| crystal | case | functional | remark | result |
|---|---|---|---|---|
| intermediate of the gas-phase ligand exchange Co(Me-amd)2 + SiH2Cl2 → Co(Me-amd)Cl + SiH2ClN(C(CH3)(NCH3))(CH3) | quartet, with both the old and the new bonds; Me-amd: N,N'-dimethylacetamidinate | ωB97X-D3(BJ) | - | Si–N distance (bond formed in the reaction) 1.89 Å; Mayer bond order of the Si–N bond formed in the reaction 0.83 |
| sixth intermediate in the aqueous cleavage of the Si-N bond of Si(NH2)2(OH)-NHSiH3 (a cluster model of silicon nitride) by HF | 2 further explicit waters, etchant at 1 mol/L, associative path; at this point: adduct | B3LYP-D4/C-PCM | - | Si–N distance to the leaving group 2.012 Å; Si-F bond length (entering group) 1.744 Å; new bond–leaving group bond angle 86 degrees |
| third transition state in the aqueous cleavage of the Si-N bond of Si(CH3)2(NH2)-NHSiH3 (a cluster model of SiCN) by HF with HCl | 3 further explicit waters, etchant at 1 mol/L, its parts already together, associative path; at this point: Si-N breaks | B3LYP-D4/C-PCM | the vibrations don't confirm a saddle | Si–N distance to the leaving group 2.610 Å; imaginary frequency magnitude 16 1/cm |
| third intermediate in the aqueous cleavage of the Si-N bond of SiF3-N(SiH3)2 (a cluster model of silicon nitride) by water | 2 further explicit waters, in pure water, associative path; at this point: adduct | B3LYP-D4/C-PCM | - | Si–N distance to the leaving group 1.740 Å; Si-O bond length (entering group) 1.694 Å; new bond–leaving group bond angle 124 degrees |
| TS1 for hydrolysis of the Si-N bond by water in the silicon nitride cluster Si(NH2)3-NH2, aqueous | 1 further explicit water, in pure water, associative path; at this point: Si-O forms and 2 H transfers | B3LYP-D4/C-PCM | - | Si–N distance to the leaving group 1.877 Å; imaginary frequency magnitude 291 1/cm; interatomic distance r(Si-O) for the developing bond 2.269 Å; attack angle relative to the bond to the leaving group 77 degrees |
| third transition state in the aqueous cleavage of the Si-N bond of Si(NH2)2(OH)-NH2 (a cluster model of silicon nitride) by HO2⁻ (keeping its O-O bond) | 3 further explicit waters, etchant at 1 mol/L, associative path; at this point: H transfer | B3LYP-D4/C-PCM | - | Si–N distance to the leaving group 2.052 Å; imaginary frequency magnitude 948 1/cm |
| first intermediate of hydrolysis of the Si-N bond of the SiCN cluster model SiF3-N(CH3)2 in water | 3 further explicit waters, in pure water, associative path; at this point: adduct | B3LYP-D4/C-PCM | - | Si–N distance to the leaving group 1.737 Å; Si-O bond length (entering group) 1.757 Å; new bond–leaving group bond angle 119 degrees |
| fifth transition state in the aqueous cleavage of the Si-N bond of Si(NH2)F2-NHSiH3 (a cluster model of silicon nitride) by H3PO4 with H3O⁺ | 3 further explicit waters, etchant at 1 mol/L, its parts already together, associative path; at this point: Si-N breaks | B3LYP-D4/C-PCM | - | Si–N distance to the leaving group 3.140 Å; imaginary frequency magnitude 102 1/cm |
| sixth transition state in the aqueous cleavage of the Si-N bond of Si(NH2)2(OH)-N(SiH3)2 (a cluster model of silicon nitride) by HF with H3PO4 | 3 further explicit waters, etchant at 1 mol/L, its parts already together, associative path; at this point: 2 H transfers | B3LYP-D4/C-PCM | - | Si–N distance to the leaving group 1.877 Å; imaginary frequency magnitude 566 1/cm |
| third transition state in the aqueous cleavage of the Si-N bond of Si(NH2)F2-N(SiH3)2 (a cluster model of silicon nitride) by HF with H3PO4 | 3 further explicit waters, etchant at 1 mol/L, its parts already together, associative path; at this point: 2 H transfers | B3LYP-D4/C-PCM | - | Si–N distance to the leaving group 1.866 Å; imaginary frequency magnitude 567 1/cm |
| intermediate IM2 in the Si-N bond-breaking reaction of OH⁻(aq) with the SiCN model cluster SiF3-NHCH3 | 3 further explicit waters, etchant at 1 mol/L, associative path; at this point: adduct | B3LYP-D4/C-PCM | - | Si–N distance to the leaving group 1.733 Å; Si-O bond length (entering group) 1.687 Å; new bond–leaving group bond angle 124 degrees |
| TS3 (Si–N hydrolysis assisted by H3PO4, Si nitride model cluster Si(NH2)(OH)2-NH2, aqueous phase) | 3 further explicit waters, etchant at 1 mol/L, associative path; at this point: Si-N breaks | B3LYP-D4/C-PCM | - | Si–N distance to the leaving group 2.816 Å; imaginary frequency magnitude 141 1/cm |
| TS3 (Si–N bond cleavage by H3PO4, Si nitride model cluster SiF3-NHSi(OH)3, aqueous phase) | 3 further explicit waters, etchant at 1 mol/L, associative path; at this point: Si-O forms | B3LYP-D4/C-PCM | - | Si–N distance to the leaving group 1.924 Å; imaginary frequency magnitude 79 1/cm; interatomic distance r(Si-O) for the developing bond 3.038 Å; attack angle relative to the bond to the leaving group 68 degrees |
| second TS of F⁻-induced Si–N bond scission in aqueous SiF3-NHBH2 (a molecular model of SiBN) | 3 further explicit waters, etchant at 1 mol/L, associative path; at this point: Si-O forms | B3LYP-D4/C-PCM | - | Si–N distance to the leaving group 1.754 Å; imaginary frequency magnitude 83 1/cm; interatomic distance r(Si-O) for the developing bond 2.841 Å; attack angle relative to the bond to the leaving group 178 degrees |
| first transition state in the aqueous cleavage of the Si-N bond of Si(SiH3)2(NH2)-NHSiH3 (a cluster model of silicon-rich nitride) by water | 3 further explicit waters, in pure water, associative path; at this point: Si-O forms and H transfer | B3LYP-D4/C-PCM | - | Si–N distance to the leaving group 1.734 Å; imaginary frequency magnitude 561 1/cm; interatomic distance r(Si-O) for the developing bond 2.830 Å; attack angle relative to the bond to the leaving group 176 degrees |
| the product complex of the gas-phase ligand exchange Nb(N(CH3)2)5 + Si2H6 → NbH(N(CH3)2)4 + CH3N(CH3)SiH2SiH3 | singlet | ωB97X-D3(BJ) | - | Si–N distance (bond formed in the reaction) 1.79 Å; Mayer bond order of the Si–N bond formed in the reaction 0.91 |
| fourth intermediate in the aqueous cleavage of the Si-N bond of Si(NH2)2F-N(SiH3)2 (a cluster model of silicon nitride) by H3PO4 with H3O⁺ | 3 further explicit waters, etchant at 1 mol/L, its parts already together, associative path; at this point: adduct | B3LYP-D4/C-PCM | - | Si–N distance to the leaving group 1.816 Å |
| the second transition state in the aqueous cleavage of the Si-N bond of SiF3-N(CH3)SiH3 (a cluster model of SiCN) by water (helped by H3PO4) | 3 further explicit waters, etchant at 1 mol/L, associative path; at this point: 2 H transfers | B3LYP-D4/C-PCM | - | Si–N distance to the leaving group 1.789 Å; imaginary frequency magnitude 935 1/cm |
| gas-phase reaction Si(CH3)3(NHSi(CH3)3) + Si(NH2)(OSiH3)3 → Si(CH3)3(NH2) + Si(CH3)3(NHSi(OSiH3)3) | second reactant: a molecular model of an amino group on oxide; surface modeled: silicon oxynitride | ωB97X-D3(BJ) | - | length of the first reactant's silicon–nitrogen bond undergoing reaction 1.73 Å; Si-N Mayer BO (reacting bond, reactant 1) 1.08; Hirshfeld atomic charge of the silicon at the reaction centre in the first reactant 0.42 e; second reactant's reacting Si–N bond length 1.70 Å; MBO of the reacting Si–N bond in reactant 2 1.31; reaction-site Si charge in the second reactant from Hirshfeld population analysis 0.58 e |
| second reaction intermediate for cleavage of the Si–N bond in Si(NH2)(OH)2-NH2 (silicon nitride cluster model) by H2PO4⁻ in aqueous solution | 3 further explicit waters, etchant at 1 mol/L, associative path; at this point: adduct | B3LYP-D4/C-PCM | - | Si–N distance to the leaving group 1.994 Å |
| IM3 in the hydrolysis of the Si-N bond of SiF3-NHSi(NH2)3 (Si₃N₄ cluster model) by water with H3PO4 as helper, in aqueous solution | 3 further explicit waters, etchant at 1 mol/L, associative path; at this point: adduct | B3LYP-D4/C-PCM | - | Si–N distance to the leaving group 1.939 Å; Si-O bond length (entering group) 1.657 Å; new bond–leaving group bond angle 87 degrees |
| fifth transition state in the aqueous cleavage of the Si-N bond of SiF2-NH in the ring SiF2NH(SiH2NH) (a cluster model of silicon nitride) by water (helped by H3PO4) | 3 further explicit waters, etchant at 1 mol/L, associative path; at this point: Si-O breaks | B3LYP-D4/C-PCM | - | Si–N distance to the leaving group 1.975 Å; imaginary frequency magnitude 75 1/cm |
| the first intermediate in the aqueous cleavage of the Si-N bond of Si(NHSiH3)(NH2)2-NHSiH3 (a cluster model of silicon nitride) by H2F3⁻ | 3 further explicit waters, etchant at 1 mol/L, associative path; at this point: adduct | B3LYP-D4/C-PCM | - | Si–N distance to the leaving group 1.736 Å; Si-F bond length (entering group) 1.736 Å; new bond–leaving group bond angle 91 degrees |
| first transition state in the aqueous cleavage of the Si-N bond of Si(NH2)(OH)2-NHSiH3 (a cluster model of silicon nitride) by HO2⁻ (keeping its O-O bond) | 3 further explicit waters, etchant at 1 mol/L, associative path; at this point: Si-O forms | B3LYP-D4/C-PCM | - | Si–N distance to the leaving group 1.731 Å; imaginary frequency magnitude 109 1/cm; interatomic distance r(Si-O) for the developing bond 2.460 Å; attack angle relative to the bond to the leaving group 80 degrees |
| SiF3-N(CH3)2 cluster model of SiCN at the fourth transition state of its aqueous Si-N bond cleavage by F⁻ | 3 further explicit waters, etchant at 1 mol/L, associative path; at this point: Si-N breaks | B3LYP-D4/C-PCM | - | Si–N distance to the leaving group 3.326 Å; imaginary frequency magnitude 52 1/cm |
| the first transition state in the aqueous cleavage of the Si-N bond of Si(NH2)F2-NHSiH3 (a cluster model of silicon nitride) by water (helped by NH3) | 3 further explicit waters, etchant at 1 mol/L, associative path; at this point: Si-O forms and H transfer | B3LYP-D4/C-PCM | - | Si–N distance to the leaving group 1.691 Å; imaginary frequency magnitude 42 1/cm; interatomic distance r(Si-O) for the developing bond 2.753 Å; attack angle relative to the bond to the leaving group 77 degrees |
| first intermediate of Si-N bond cleavage by H2F3⁻ in the silicon nitride cluster model Si(NH2)(OH)2-NHSiH3 in aqueous solution | 3 further explicit waters, etchant at 1 mol/L, associative path; at this point: adduct | B3LYP-D4/C-PCM | - | Si–N distance to the leaving group 1.728 Å; Si-F bond length (entering group) 1.711 Å; new bond–leaving group bond angle 91 degrees |
| first intermediate of Si-N bond cleavage by OH⁻ in the silicon nitride cluster model Si(OH)3-NH2 in aqueous solution | 2 further explicit waters, etchant at 1 mol/L, associative path; at this point: adduct | B3LYP-D4/C-PCM | - | Si–N distance to the leaving group 1.768 Å |
| the first transition state in the aqueous cleavage of the Si-N bond of Si(OSiH3)(NH2)2-NHSiH3 (a cluster model of silicon oxynitride) by two HF | 3 further explicit waters, etchant at 1 mol/L, its parts already together, associative path; at this point: Si-F forms | B3LYP-D4/C-PCM | - | Si–N distance to the leaving group 1.700 Å; imaginary frequency magnitude 93 1/cm; interatomic distance r(Si-F) for the developing bond 2.409 Å; attack angle relative to the bond to the leaving group 80 degrees |
| the second intermediate in the aqueous cleavage of the Si-N bond of Si(NH2)(OH)2-NHSiH3 (a cluster model of silicon nitride) by H3PO4 with H3O⁺ | 3 further explicit waters, etchant at 1 mol/L, its parts already together, associative path; at this point: adduct | B3LYP-D4/C-PCM | - | Si–N distance to the leaving group 1.944 Å |
| second transition state in the aqueous cleavage of the Si-N bond of Si(CH3)(NH2)2-NHSiH3 (a cluster model of SiCN) by F⁻ with NH4⁺ | 3 further explicit waters, etchant at 1 mol/L, its parts already together, associative path; at this point: 2 H transfers | B3LYP-D4/C-PCM | - | Si–N distance to the leaving group 1.754 Å; imaginary frequency magnitude 938 1/cm |
| transition state of the gas-phase protolysis Si(CH3)3(N(CH3)2) + PH3 → CH3Si(CH3)2PH2 + HN(CH3)2 | reaction path with 2S+1 = 1 | ωB97X-D3(BJ) | - | distance between the Si and N atoms of the bond being broken 1.91 Å; bond order (Mayer) of the Si–N bond undergoing cleavage 0.69; distance between the H and P atoms of the bond being broken 2.22 Å; bond order (Mayer) of the H–P bond undergoing cleavage 0.27; Si···P separation in the nascent bond 2.94 Å; MBO of the forming Si–P bond 0.43 |